cubic InAs [F-43m], substitutional Cl on the As site, charge +2; r2SCAN (remark: the host's gap nearly or wholly closes in this functional); spring constant along the Cl–In axis for each of the 4 nearest In atoms: -0.2 eV/Å²